Calculated properties

- gaseous TeMePh, name: methyl(phenyl)tellurium: binary-encounter-Bethe (BEB) theory on Hartree-Fock orbitals with an ωB97M-V threshold (remark: not checked against measurements) electron-impact ionization rate coefficient (Maxwellian electrons, kT = 2 eV) 1.4e-15 m³/s, electron-impact ionization rate coefficient (Maxwellian electrons, kT = 3 eV) 7.8e-15 m³/s, electron-impact ionization rate coefficient (Maxwellian electrons, kT = 5 eV) 3.8e-14 m³/s, electron-impact ionization rate coefficient (Maxwellian electrons, kT = 10 eV) 1.7e-13 m³/s
- TiN [Fm-3m], (100) cleavage through a layer of substitutional Mn on Ti sites, Mn coverage 2.79 nm⁻², i.e. 1 per 4 surface primitive cells, neutral supercell, 2.12 Å interplanar spacing at the cut, both fracture faces terminated by Ti and N: DFT-r2SCAN (remark: not checked against measurements) change in the relaxed work of separation per Mn atom (its segregation energy from the crystal to the new surface, negative if it embrittles) -0.52 eV, relative change in the relaxed work of separation (from the pure crystal's) -7.8 %, relaxed work of separation (both faces together) 2.73 J/m²
- HCOOH* → HCOO* + H* on Ru(0001) precovered with 5.9 Cl/nm², surface cell area 1.02 nm²: harmonic transition-state theory on r2SCAN+rVV10//rev-vdW-DF2 (remark: the same calculation in rev-vdW-DF2 missed its lab check on clean surfaces' barriers; any barrier to entering the layer is left out) log10 of the reaction probability per collision from the gas (300 °C, if the layer doesn't block it) 0.0
- Ni(acac)2/purge/O₃/purge/H₂/purge recipe for thermal ALD of Ni on Ni(111), doses: 10 Pa for 2 s then 100 Pa for 10 s then 100 Pa for 10 s, with 5 s purges, acac: acetylacetonate: a mean-field microkinetic model on optB88-vdW//rev-vdW-DF2 (worse than guessing on published processes) (remark: this model missed its lab check; the model has no sink for the precursor's carbon, so any that stays limits growth; self-limited growth) net Ni growth per cycle (200 °C) 1.1 atoms/nm², net Ni growth per cycle (300 °C) 1.6 atoms/nm², net Ni growth per cycle (400 °C) 1.6 atoms/nm²
- interstitial H near the β-Ga₂O₃(010)/a-SiO₂ interface, 3.4 Å inside a-SiO₂ from interface 1, coordinated by 1 O (q = +1) or 1 Si (q = -1): DFT-HSE06 (remark: one site in one model; a metastable level; its depth differs with its charge; this method missed its lab check) transition level above valence band of β-Ga2O3 (0/-1) 2.66 eV, transition level below conduction band of β-Ga2O3 (0/-1) 1.53 eV, transition level above valence band of amorphous SiO2 (0/-1) 3.05 eV, transition level below conduction band of amorphous SiO2 (0/-1) 4.42 eV
- monoclinic ZrO2 [P21/c], Ta on Zr's site next to a vacancy of Zr, charge -3, atom: Ta with 7 O at 1.84 to 2.35 Å, part of the defect: PBEsol ΔSCF on r2SCAN geometries (remark: such values missed their lab check, which had only other elements; the frozen core may make Ta's shifts 10 to 20% too large) core-level Ta 4f binding-energy shift (relative to Ta on Zr's site at charge +1) -1.04 eV
- cubic ordered AlSb0.75As0.25 [P-43m], Bi replacing Al, an ordered alloy: DFT-HSE06 lowest stable charge 0.00 e
- amorphous InZnO_x (In/Zn = 2/1), O atom (bonded to 3 In and 1 Zn; 3.56 Å from the defect) at an O vacancy (charge +2; the missing O was bonded to 4 In; nearest metals In at 2.4 Å, In at 2.4 Å, In at 2.7 Å, In at 2.9 Å and Zn at 3.6 Å): LAK on r2SCAN geometries (remark: such values missed their lab check; a learned potential made the glass) quadrupole coupling C_Q of ¹⁷O 2.77 MHz
- ZnInGaO4 [R3m], Mn on Zn's site, ordered model, charge +1, 4 unpaired electrons: DFT-r2SCAN displacement of Mn from the lattice site 0.17 Å
- fcc Ir(111) / Ir2Si-terminated MnP-type IrSi(101) junction, bottom layer first, 12 lower to 3 upper surface cells, strain at most 1.8%, close-packed rows parallel: DFT-r2SCAN (remark: an idealized interface) net Bader charge per area of the lower Ir -1.6 e/nm², net Bader charge per area of the upper IrSi 1.6 e/nm²
- Re adatom on Ag(111): r2SCAN+rVV10 (remark: this method missed its lab check on barriers) hopping diffusion barrier in the easiest direction 0.050 eV
- atomic O on the Si/Ti-terminated C54-TiSi2(131) surface, axes a < b < c, the most weakly bound atom of an adsorbed layer of 5.4 O atoms/nm² (4 per cell), with the others left on the surface, most stable site: rev-vdW-DF2 largest displacement of a host atom (in the cell, from all its O atoms together) 0.27 Å, strain energy of the host lattice (in the cell, from all its O atoms together) 0.69 eV
- Si, Te–Al complex (Te_Si–Al_Si), μ_tot(q = +1) = 0 μB, μ_tot(q = 0) = 1 μB: DD-r2SCAN (remark: depends on the cell's size; such values missed their lab check) emission width at 0 K (electron capture at charge +1) 0.05 eV, emission width at 0 K (hole capture at charge 0) 0.07 eV
- HfF4(100), top Hf atom (originally bonded to 6 F) carrying 1 OH (the surface has 1 F fewer), 1.52 nm² cell: r2SCAN+rVV10 Bader charge of the Hf atom 2.89 e, total Bader charge of the ligands -0.65 e, outward displacement of the Hf atom 0.00 Å, length of the Hf atom's shortest bond to the surface 2.02 Å, number of the Hf atom's remaining bonds to the surface 4
- 3C-SiC [F-43m], vanadium (V, which isn't a vacancy) on Si's site, net spin 1 μB at charge 0 and 2 μB at charge -1: DD-r2SCAN (remark: such values missed their lab check) relaxation energy (charge 0, from the geometry of charge -1) 0.37 eV, Huang Rhys factor (charge 0, from the geometry of charge -1) 4.2, effective phonon energy (charge 0, along the 0/-1 configuration coordinate) 81 meV, relaxation energy (charge -1, from the geometry of charge 0) 0.37 eV, Huang Rhys factor (charge -1, from the geometry of charge 0) 4.3, effective phonon energy (charge -1, along the 0/-1 configuration coordinate) 80 meV
- α-cristobalite SiO2(101) with 4.9 single silanols per nm², band of the bend of OH bonded to Si (mixed with the Si-O stretch of OH bonded to Si; motion of the slab's own bonds; the higher in wavenumber of 2 such; one mode per cell) at the reacting site before the step O-HfCl3* + Me2NNH2 → O-HfCl2(NHNMe2)* + HCl (earlier: HfCl4 binds at O-H and loses Cl as HCl), 1.6 nm² cell: DFT-PBEsol (remark: not checked against measurements) infrared intensity (per cell, field normal to the surface) 1.5 km/mol
- GaN(10-10), clean surface, band of the antisymmetric C-H stretch of CH3 bonded to Si (the 2nd highest in wavenumber of 3 such; 2 modes per cell) at the reacting site after the step SiMe3(NMe2) → SiMe3* + NMe2*, cell area 1.0 nm²: r2SCAN+rVV10 (remark: the product may have lower forms) harmonic wavenumber (intensity-weighted mean) 3093 cm-1, anharmonic wavenumber (Morse estimate) 2964 cm-1, harmonic wavenumber with D in place of H 2286 cm-1
- ferroelectric orthorhombic HfO₂, vacancy–Si complex (V_O–Si_Hf), charge -1, spin 1/2, on the O site with 3 Hf at a mean 2.10 Å, about C1 symmetry, nucleus: O with 3 Hf at 2.02 to 2.09 Å, 3.05 Å from the atom with the most spin: r2SCAN on HSE06 geometries (remark: the electron may be partly the host's own; the sign means little, as η is near 1) quadrupole coupling eQVzz/h of ¹⁷O -0.94 MHz
- AlN, vacancy–Si complex (V_N–Si_Al), μ_tot(q = +1) = 1 μB, μ_tot(q = 0) = 0 μB: DFT-r2SCAN (remark: this method missed its lab check) transition level above valence band (+1/0) 3.22 eV, transition level below conduction band (+1/0) 1.69 eV
- BiSbTe3 [P2/m], interstitial Cr, an ordered alloy: r2SCAN+rVV10 with HSE06 band edges (remark: a lower state may be missing; a further charge may be stable; a charge may not be stable; this method missed its lab check) highest stable charge 2 e
- reaction AlH(Me-amd)* → AlH* + Me-amd* on Al-terminated NiAl(100), Me-amd: N,N'-dimethylacetamidinate: optB88-vdW//rev-vdW-DF2 (remark: the same calculation in rev-vdW-DF2 missed its lab check) activation barrier from the adsorbed reactant 0.72 eV
- the gas-phase ion-pair formation e⁻ + ReO2(NMe2) → ReO2⁻ + NMe2⁺ (rearranged) + e⁻: PBE0-D3(BJ)//ωB97X-D3(BJ) (remark: not checked against measurements) thermochemical threshold energy at 0 K 7.85 eV
- β-phase Ga₂O₃(010) surface after hydroxylation, with areal densities of 5.8 nm⁻² for terminal OH and 5.8 nm⁻² for bridging OH, reaction O-SnMe(NMe2)2* + H2O → O-SnMe(NMe2)(OH)* + HNMe2 (co-reactant's ligand exchange; following O-H* + SnMe(NMe2)3 → O-SnMe(NMe2)2* + HNMe2; the grafted Sn is bonded to one O and one OH of the surface), 1.37 nm² surface cell: RPBE//r2SCAN+rVV10 (remark: not checked against measurements; includes a rearrangement after desorption) desorption energy of the gaseous product -1.23 eV
- SnSe₂ monolayer on a polar single-layer CuBiP₂Se₆ substrate, SnSe₂ on the polar layer's Cu-free face, √3×√3 on 1×1 cells twisted by 30°, polar layer strained to fit with its dipole pointing away from the interface: rev-vdW-DF2 (remark: not checked against measurements; sensitive to the choice of valence shells) interlayer binding energy 17.99 meV/Å², interlayer spacing between the facing atomic planes 3.030 Å